First-principles data

| Compound | Space group | Case | Functional | Remark | Density of states within about 0.2 eV of the Fermi level [states/eV per atom] |
|---|---|---|---|---|---|
| MgHf5Ir6 | Immm | (001) surface, 6.5 Å film | r2SCAN meta-GGA | doubtful | 0.657 |